| Crystal | Case | Theory | Remark | Molecular adsorption energy (negative if bound) [eV] |
|---|---|---|---|---|
| Si(100)-2×1 fully covered by H–Si–Si–OH dimers with the same orientation along the row | methoxo(methyl)bis(methylcyclopentadienyl)hafnium adsorbed, 1.18 nm² supercell | ωB97M-V//r2SCAN+rVV10 | not checked against measurements | -1.13 |
| a-Al₂O₃ with a surface OH coverage of 7.2 per nm² | MoCl5 adsorbed on a full inhibitor layer of pinacolborane (bound by HBpin + H* → BC6H12O2* + H2; 2.7 per nm²), less one molecule per cell,, 1.11 nm² supercell | rev-vdW-DF2//r2SCAN+rVV10 | not checked against measurements; includes a rearrangement of the surface; one patch of a glass that a learned potential made; the slab has a lower form | -1.07 |
| (101) face of α-cristobalite (SiO₂) bearing 4.9 chlorine atoms per square nanometer | MoCl5 adsorbed, 1.63 nm² supercell | rev-vdW-DF2//r2SCAN+rVV10 | not checked against measurements | -0.32 |
| TiN (100), bare | H2 adsorbed on a full inhibitor layer of butanoic acid (bound by nPrCOOH → C4H7O2* + ½ H2; 5.6 per nm²), 1.78 nm² supercell | rev-vdW-DF2//r2SCAN+rVV10 | r2SCAN+rVV10 missed its lab check on layers' densities and losses | -0.04 |
| m-HfO₂(1̄11) with surface hydroxyls present as bridging OH (2.3 nm⁻²) and terminal OH (2.3 nm⁻²) | bis(ethylcyclopentadienyl)ruthenium adsorbed on a full inhibitor layer of aniline (bound by aniline + OH* → C6H6N* + H2O; 4.6 per nm²), 1.31 nm² supercell | optB88-vdW//r2SCAN+rVV10 | not checked against measurements | -0.79 |
| bare Ru(0001) | TaCl5 adsorbed on a full inhibitor layer of (dimethylamino)trimethylsilane (bound by SiMe3(NMe2) → SiC5H14N* + ½ H2; 1.9 per nm²), 1.57 nm² cell | rev-vdW-DF2//r2SCAN+rVV10 | not checked against measurements; it binds more strongly between the inhibitors; the adsorbed precursor is ionized, so this holds only at about one per cell | -0.72 |
| clean W(110) | MoF6 adsorbed on a full inhibitor layer of (dimethylamino)trimethylsilane (bound by SiMe3(NMe2) → SiC5H14N* + ½ H2; 2.0 per nm²), 1.48 nm² supercell | optB88-vdW//r2SCAN+rVV10 | not checked against measurements | -2.12 |
| amorphous Si₃N₄, surface groups: 4.3 NH₂/nm² + 4.3 NH/nm² | tetrakis(dimethylamido)hafnium adsorbed on a full inhibitor layer of phenol (bound by phenol → C6H5O* + H*; 1.7 per nm²), 1.16 nm² supercell | optB88-vdW//r2SCAN+rVV10 | not checked against measurements; one patch of a glass that a learned potential made; the slab has a lower form | -1.41 |
| La₂O₃(0001) (hexagonal, hydroxylated, 10.0 OH/nm²) | bis(ethylcyclopentadienyl)ruthenium adsorbed on a full inhibitor layer of butanethiol (bound by BuSH + OH* → C4H9S* + H2O; 5.8 per nm²), less one molecule per cell,, 1.20 nm² supercell | optB88-vdW//r2SCAN+rVV10 | not checked against measurements; the slab has a lower form; the surface has many forms, and lower ones may exist | -1.08 |
| hydrogen-passivated Si₀.₅Ge₀.₅(100)-(2×1) surface with a single H on every dimer atom | SiCl4 adsorbed, 1.22 nm² supercell | ωB97M-V//r2SCAN+rVV10 | not checked against measurements; one random arrangement of the alloy | -0.43 |
| bare Mo(110) | MoO2Cl2 adsorbed on a full inhibitor layer of iodoethane (bound by EtI → C2H5* + I*; 2.6 per nm²), less one molecule per cell,, 1.54 nm² cell | rev-vdW-DF2//r2SCAN+rVV10 | not checked against measurements; its electronic state is in doubt | -3.30 |
| clean Cu(111) | (cyclopentadienyl)trimethoxohafnium adsorbed on a full inhibitor layer of acetic acid (bound by AcOH → C2H3O2* + ½ H2; 6.7 per nm²), less one molecule per cell,, 1.48 nm² supercell | rev-vdW-DF2//r2SCAN+rVV10 | not checked against measurements | -0.63 |
| amorphous RuO₂ film on Ru(0001) bearing 3.8 OH/nm² (model of the native oxide on Ru) | H2O adsorbed on a full inhibitor layer of (dimethylamino)trimethylsilane (bound by SiMe3(NMe2) + H* → SiC3H9* + C2H7N; 2.5 per nm²), 1.57 nm² supercell | rev-vdW-DF2//r2SCAN+rVV10 | r2SCAN+rVV10 missed its lab check on layers' densities and losses; its electronic state is in doubt; one patch of a glass that a learned potential made | -0.75 |
| dimerized Ge(100)-(2×1) surface saturated with one H atom per dimer atom | Mo(CO)6 adsorbed, 1.28 nm² supercell | rev-vdW-DF2//r2SCAN+rVV10 | not checked against measurements | -0.36 |
| clean Ir(111) | MoO2Cl2 adsorbed on a full inhibitor layer of aniline (bound by aniline → aniline*; 1.3 per nm²), 1.59 nm² supercell | optB88-vdW//r2SCAN+rVV10 | not checked against measurements | -2.33 |
| clean Co(0001) | dicobalt hexacarbonyl tert-butylacetylene adsorbed, 1.47 nm² supercell | r2SCAN+rVV10 | - | -4.59 |
| rutile SnO₂(110) with 4.7 nm⁻² terminal OH and 4.7 nm⁻² bridging OH | tetrakis(dimethylamido)hafnium adsorbed, 1.29 nm² supercell | HSE06-D3(BJ)//r2SCAN+rVV10 | not checked against measurements; a lower, reacted state exists; an electron probably moves on adsorption; its electronic state is in doubt; sensitive to the slab's thickness | -0.91 |
| amorphous MoO₃ with 4.1 × 10¹⁴ OH/cm² (model of Mo native oxide) | MoO2Cl2 adsorbed on a full inhibitor layer of ethanol (bound by EtOH + OH* → C2H5O* + H2O; 3.4 per nm²), 1.46 nm² supercell | optB88-vdW//r2SCAN+rVV10 | not checked against measurements; one patch of a glass that a learned potential made | -0.86 |
| bare TiSi₂(001) in the C54 phase | tetrakis(dimethylamido)hafnium adsorbed on a full inhibitor layer of acetic acid (bound by AcOH → C2H3O2* + H*; 3.2 per nm²), less one molecule per cell,, 1.57 nm² supercell | optB88-vdW//r2SCAN+rVV10 | not checked against measurements; the slab has a lower form | -2.25 |
| GaN(0001) with θ(OH) = 0.75 and θ(H₂O) = 0.25 per top-layer Ga atom | MoF6 adsorbed, 1.05 nm² supercell | HSE06-D3(BJ)//r2SCAN+rVV10 | not checked against measurements; includes a surface proton's move; the polar slab has an unscreened field; the slab has a lower form | -1.67 |